DFT results

DFT (r2SCAN) run on Mg3CuSi2 in Pnma finished: reflectance at 450 nm = 50 %, reflectance at 550 nm = 55 %, reflectance at 633 nm = 60 %, reflectance at 650 nm = 61 %
DFT (r2SCAN) run on SrCu4Au8 in I4/mmm finished: reflectance at 450 nm = 51 %, reflectance at 550 nm = 61 %, reflectance at 633 nm = 70 %, reflectance at 650 nm = 72 %
DFT (r2SCAN) run on YMgRu in P21/c finished: reflectance at 450 nm = 56 %, reflectance at 550 nm = 55 %, reflectance at 633 nm = 58 %, reflectance at 650 nm = 58 %
DFT (r2SCAN) run on kravtsovite (PdAg2S) finished: reflectance at 450 nm = 40 %, reflectance at 550 nm = 39 %, reflectance at 633 nm = 37 %, reflectance at 650 nm = 37 %
DFT (r2SCAN) run on AgZnGa in C2/m finished: reflectance at 450 nm = 71 %, reflectance at 550 nm = 74 %, reflectance at 633 nm = 75 %, reflectance at 650 nm = 75 %
DFT (r2SCAN) run on BaMg4Zn4 in P42/nmc finished: reflectance at 450 nm = 71 %, reflectance at 550 nm = 66 %, reflectance at 633 nm = 66 %, reflectance at 650 nm = 67 %
DFT (r2SCAN) run on Pd7GaTe2 in I4/mmm finished: reflectance at 450 nm = 53 %, reflectance at 550 nm = 60 %, reflectance at 633 nm = 67 %, reflectance at 650 nm = 68 %
DFT (r2SCAN) run on SrAg2SnSi in I4mm finished: reflectance at 450 nm = 45 %, reflectance at 550 nm = 42 %, reflectance at 633 nm = 35 %, reflectance at 650 nm = 34 %
DFT (r2SCAN) run on SrMg2ZnSi in I4mm finished: reflectance at 450 nm = 51 %, reflectance at 550 nm = 60 %, reflectance at 633 nm = 59 %, reflectance at 650 nm = 59 %
DFT (r2SCAN) run on Mg2PdIn in P4/mmm finished: reflectance at 450 nm = 66 %, reflectance at 550 nm = 79 %, reflectance at 633 nm = 82 %, reflectance at 650 nm = 83 %
DFT (r2SCAN) run on NiIr3 in Imm2 finished: reflectance at 450 nm = 66 %, reflectance at 550 nm = 67 %, reflectance at 633 nm = 69 %, reflectance at 650 nm = 69 %
DFT (r2SCAN) run on BiRe2O6 in C2/c finished: reflectance at 450 nm = 22 %, reflectance at 550 nm = 20 %, reflectance at 633 nm = 27 %, reflectance at 650 nm = 30 %
DFT (r2SCAN) run on ordered W0.5Mo0.5Cr in P4/mmm finished: reflectance at 450 nm = 59 %, reflectance at 550 nm = 61 %, reflectance at 633 nm = 59 %, reflectance at 650 nm = 58 %
DFT (r2SCAN) run on MgGaAl2 in P4/mmm finished: reflectance at 450 nm = 87 %, reflectance at 550 nm = 88 %, reflectance at 633 nm = 87 %, reflectance at 650 nm = 87 %
DFT (r2SCAN) run on CaPd2Al5 in Immm finished: reflectance at 450 nm = 59 %, reflectance at 550 nm = 54 %, reflectance at 633 nm = 58 %, reflectance at 650 nm = 59 %
DFT (r2SCAN) run on CrFeAlB2 in Amm2 finished: reflectance at 450 nm = 48 %, reflectance at 550 nm = 46 %, reflectance at 633 nm = 50 %, reflectance at 650 nm = 51 %